Task: estimate the LDA result for HfO2 (Pca2₁) (stress-free, uniform polarization reversal with oxygen crossing the cation planes, through Pbcm) (remark: not checked against measurements).
Answer: switching barrier 166.2 meV per formula unit and spontaneous polarization (half the charge switched along c) 67.4 μC/cm²

Q: What does detailed balance with unit sticking on rev-vdW-DF2 give for SiF2I2/MoSi2(10-11) (hexagonal phase, Si termination) (remark: this method missed its lab check on binding energies)?
A: The log10 of the desorption rate constant in s⁻¹ (200 °C) is 11.8, the log10 of the desorption rate constant in s⁻¹ (300 °C) is 12.7 and the log10 of the desorption rate constant in s⁻¹ (400 °C) is 13.2.

Q: What does r²SCAN + Boltzmann transport with a constant mean free path give for Al2BaSi2 (#62) (relaxed using the r2SCAN functional, b the shortest axis and c the longest) (remark: this method missed its lab check; its Fermi surface is small, so slight doping could change this greatly; the mean Hall coefficient's sign depends on the scattering that is assumed; the bands' parts of the mean Hall coefficient nearly cancel, so unequal scattering could change even its sign; so anisotropic that a polycrystal's value can lie far from the mean)?
A: The ordinary weak-field Hall coefficient at 295 K (negative if electron-like) (field along a) is 110 ×10⁻¹⁰ m³/C, the ordinary weak-field Hall coefficient at 295 K (negative if electron-like) (field along b) is 30.7 ×10⁻¹⁰ m³/C, the ordinary weak-field Hall coefficient at 295 K (negative if electron-like) (field along c) is -42.0 ×10⁻¹⁰ m³/C and the ordinary weak-field Hall coefficient at 295 K (negative if electron-like) (averaged over directions) is 32.8 ×10⁻¹⁰ m³/C.

Task: estimate the B2GP-PLYP-D3(BJ)//ωB97X-D3(BJ) result for gaseous TiF4(OH2) (name: aquatetrafluorotitanium) (remark: not checked against measurements; DFT may falsely share the charge between the ion's pieces).
Answer: adiabatic ionization energy (the cation is in loosely held pieces) 11.79 eV

Task: estimate the LAK on r²SCAN geometries result for an O atom (bonded to 1 In, 1 Ga and 1 Zn; 2.89 Å from the defect) at interstitial H (charge -1; as a hydroxyl; nearest metals Ga at 2.4 Å, Ga at 2.5 Å, Zn at 2.5 Å, Zn at 2.7 Å and In at 2.9 Å) in amorphous InGaZnO4 of low density (5.53 g/cm³) (remark: such values missed their lab check; a learned potential made the glass; metals trap two of the electrons, and in HSE06 such forms are almost never as stable as charge +1; includes a lasting rearrangement of the glass).
Answer: quadrupole coupling C_Q of ¹⁷O 3.59 MHz

Q: What does rev-vdW-DF2 give for N(CH3)2* + CH3OH* → HN(CH3)2* + CH3O* on W(110)?
A: The O-H distance in the transition state (breaking bond) is 0.99 Å, the N-H distance in the transition state (forming bond) is 2.35 Å, the magnitude of the transition state's imaginary frequency (rigid slab) is 115 cm-1, the net Bader charge on the adsorbate in the transition state is -0.52 e and the zero-point correction to the forward barrier is -0.01 eV.

Task: estimate the r²SCAN+rVV10 result for magnesium- and silicon-codoped wurtzite AlN, with 8.33% and 8.33% of cation sites occupied, respectively ((0001) film, ε_xx = ε_yy = 0%, single SQS cell (Al40Mg4Si4N48)).
Answer: mean Born effective charge of N (perpendicular to c) -2.52 e and mean Born effective charge of N (along c) -2.67 e

Q: What does r2SCAN give for an O atom (bonded to 1 Ga and 2 Zn; 3.25 Å from the defect) at an O vacancy (charge 0; the missing O was bonded to 1 Ga and 2 Zn; nearest metals Zn at 1.5 Å, Ga at 1.6 Å, Zn at 1.8 Å, Zn at 3.4 Å and In at 3.6 Å) in amorphous multicomponent oxide with In, Ga and Zn cations in a mole ratio of 1:1:4 (remark: such values missed their lab check; a learned potential made the glass)?
A: The quadrupole coupling C_Q of ¹⁷O is 5.43 MHz and the field-gradient asymmetry η is 0.61.

Q: What does PBE0-D3(BJ)//ωB97X-D3(BJ) give for the gas-phase dissociation IrCl(PF3) → IrCl + PF3 (remark: not checked against measurements)?
A: The bond dissociation energy at 0 K is 2.55 eV.

Q: What does r²SCAN+rVV10 give for the reaction Sn-O + HF → Sn-F + H-O of one molecule with one Sn-O bond in vitreous SnO2 (one site picked for a low TS (d(Sn–O) = 2.05 Å, CN(attacked Sn) = 5 O, CN(leaving O) = 3 Sn, ∠Sn–O–Sn = 106° and 126° to the bond), product) (remark: a learned potential made the glass; other bonds change too; the molecule falls apart with no barrier; the attacked bond doesn't fully break)?
A: The Bader charge of the attacked Sn is 2.54 e, the Bader charge of the leaving O is -1.30 e, the Bader charge of the molecule's F is -0.79 e and the Bader charge of the transferred H is 0.68 e.

Task: estimate the harmonic transition-state theory on optB88-vdW//rev-vdW-DF2 result for the reaction (EtCp)* → cyclo[C(CHCH3)CHCHCHCH]* + H* on Si-terminated NiSi2(111) (remark: the same calculation in rev-vdW-DF2 missed its lab check on barriers).
Answer: log10 of the forward rate constant in s⁻¹ (200 °C) 5.1, log10 of the forward rate constant in s⁻¹ (300 °C) 6.3, log10 of the forward rate constant in s⁻¹ (400 °C) 7.2 and log10 of the backward rate constant in s⁻¹ (300 °C, per site at unit coverages) 3.5

Q: What does r²SCAN+rVV10 on rev-vdW-DF2 geometries give for an ordered monolayer of the alkyne C14H26 (R-C≡CH → RCC* + ½ H2, R = dodecyl) on adsorbate-free Co(0001) surface (grafting density 4.76 molecules/nm², 1 per simulation cell) (remark: this kind of calculation missed its lab check; such changes were mostly too negative)?
A: The change in work function on coating is -1.48 eV.

Task: estimate the r2SCAN result for C54 TiSi2 with Cl substituted on Si sites at the (131) twin boundary (replacing Si at 1.5 Å from the GB plane, one solute per 0.73 nm² of boundary, axes chosen so that a < b < c) (remark: not checked against measurements).
Answer: segregation energy from a substitutional site in bulk TiSi2 (negative if bound) -0.26 eV

Task: estimate the r²SCAN ΔSCF on r²SCAN+rVV10 geometries result for a C atom (in C6H17N3Sn; bonded to 3 H and N; one of 5 alike) of the adsorbed product of the step O-Sn(NMe2)3* + H → O-Sn(NMe2)2(NMeCH2)* + H2 (earlier: Sn(NMe2)4 binds at O-H and loses NMe2 as HNMe2) on α-cristobalite SiO2(101) with 4.9 single silanols per nm² (coverage 0.61 per nm²) (remark: its lab check passed, but had no case like this; the product may have lower forms).
Answer: core-level C 1s binding energy (from the vacuum level of the adsorbate-free surface, calibrated to one measured line) 291.46 eV

Q: What does harmonic transition-state theory on r²SCAN+rVV10//rev-vdW-DF2 give for Zn(C2H5)2Cl* → Zn(C2H5)Cl* + C2H5* on Ru(0001) (remark: the same calculation in rev-vdW-DF2 missed its lab check on barriers; a reactant or product has no intact minimum; further bonds break past the saddle)?
A: The log10 of the forward rate constant in s⁻¹ (200 °C) is 11.7, the log10 of the forward rate constant in s⁻¹ (300 °C) is 11.9 and the log10 of the forward rate constant in s⁻¹ (400 °C) is 12.1.

Task: estimate the r²SCAN-D4//ωB97X-D3(BJ) result for the gas-phase dissociative ionization e⁻ + HfMeCl2 → HfMeCl⁺ + Cl + 2 e⁻ (remark: not checked against measurements).
Answer: thermochemical threshold energy at 0 K 12.23 eV